RPBE gives the Σ5 (001) twist grain boundary in rock-salt TiC (remark: not checked against measurements) a work of separation of 1.20 J/m². GGA-PBEsol predicts that SiC (silicon carbide) [P6_3mc, No. 186] (4H phase, stretched in the [2-1-13] direction, transverse and shear stresses relaxed) (remark: not checked against measurements) has an engineering tensile strain at the peak stress of 17.5 %. ωB97M-V//ωB97X-D3(BJ) predicts that gaseous ReBr3 (name: rhenium tribromide) has a Re 5d share of the extra electron's orbital in the relaxed anion of 56 %, a Br 4p share of the extra electron's orbital in the relaxed anion of 40 % and a root-mean-square radius of the extra electron's orbital in the relaxed anion of 2.0 Å. transition-state theory on rev-vdW-DF2//r2SCAN+rVV10 predicts that WF6 adsorbed on Cu2O(100) with bridging OH at an areal density of 5.6/nm², standing in for copper's native oxide (cell footprint 1.43 nm²) (remark: not checked against measurements) has a log10 of the rate constant of molecular desorption in s⁻¹ (150 °C) of 12.9. rev-vdW-DF2 gives Bi-for-N substitution in a suspended h-BN monolayer (remark: depends on the cell's size; a lower bound, as the guest's own compounds aren't counted; not checked against measurements) a formation energy when neutral (B-rich, with Bi from solid Bi) of 4.32 eV and a formation energy when neutral (N-rich, with Bi from solid Bi) of 6.87 eV. PBEsol on r2SCAN+rVV10 geometries gives Gd substituting for Hf paired with an O vacancy at the 180° domain wall on (010) in polar orthorhombic (Pca2₁) Hf0.5Zr0.5O2 (tetragonal distortion in antiphase across a Pbca-like boundary, polar layers not offset, cation planes alternating along the c axis, net charge +1, pair at nonpolar parent coordinates (0, 0, 0) and (0.25, -0.25, -0.25), O site of coordination number 3, 53 Å² of boundary per pair, boundary motion with O traversing the cation plane) (remark: not checked against measurements) a barrier for the same area of wall without the defect of 0.729 eV. rev-vdW-DF2 gives subsurface interstitial O under the Si-terminated Mo3Si(110) surface (the most weakly bound atom of an adsorbed layer of 4.4 O atoms/nm² (3 per cell), with the others left on the surface, most stable site 2.15 to 4.3 Å deep) a largest displacement of a host atom (in the cell, from all its O atoms together) of 0.40 Å and a strain energy of the host lattice (in the cell, from all its O atoms together) of 1.71 eV. HISS + transition-state theory with r2SCAN prefactors predicts that V_O in amorphous In-Ga-Zn-O (In:Ga:Zn = 3:1:2 at. ratio) (model 6 (168 atoms/cell)) (remark: a learned potential made the glass; not checked against measurements; the highest saddle's energy is only estimated; corrected for the glass's own relaxation; a lower path may be missing) has a log10 of the defect's diffusivity in cm²/s (charge +2, at 100 °C) of -22.6, a log10 of the defect's diffusivity in cm²/s (charge +2, at 200 °C) of -18.2, a log10 of the defect's diffusivity in cm²/s (charge +2, at 300 °C) of -15.2 and a log10 of the defect's diffusivity in cm²/s (charge +2, at 400 °C) of -13.2. r²SCAN predicts that a platinum atom occupying an aluminum lattice site in TiAl3 (titanium trialuminide) [I4/mmm, No. 139] (most stable of the symmetry-inequivalent sites, chemical-potential limits from the pure elements or the onset of spontaneous vacancies, other compounds neglected) (remark: not checked against measurements) has a solution energy (Ti-rich, Pt from bulk Pt) of -1.42 eV and a solution energy (Al-rich, Pt from bulk Pt) of -0.84 eV. PBE0-D3(BJ)//ωB97X-D3(BJ) predicts that gaseous Ni(MeCp)2 (name: bis(methylcyclopentadienyl)nickel) (remark: not checked against measurements; the double hybrid and the other functionals disagree) has an anion vertical detachment energy of 1.29 eV. ωB97X-D3(BJ) gives the gas-phase adduct of RhCl(PF3)2 with Si2H6 preceding the silylation step that forms Rh(SiH3)(PF3)2 and SiH3Cl (singlet state) an entropy at 298 K and 1 bar relative to the separated reactants of -175.6 J/(mol K), a Rh-Si distance (additional bond between the two reactants) of 2.32 Å, a Rh-Si Mayer bond order (additional bond between the two reactants) of 0.91 and a total Hirshfeld charge on the first reactant's atoms of 0.11 e. HSE06 on r2SCAN geometries predicts that an O atom (bonded to 2 In and 1 Ga; to 1 In, 1 Ga and 1 Zn without the defect; 3.82 Å from the defect) at an O vacancy holding two H (charge 0; as two H on metals; the missing O was bonded to 2 In and 1 Ga; nearest metals Ga at 1.8 Å, In at 2.1 Å, Zn at 3.0 Å, In at 3.2 Å and Zn at 3.4 Å) in amorphous indium gallium zinc oxide with an atomic ratio of In:Ga:Zn = 5:1:6 (remark: such values missed their lab check; a learned potential made the glass; includes a lasting rearrangement of the glass) has a quadrupole coupling C_Q of ¹⁷O of 5.74 MHz.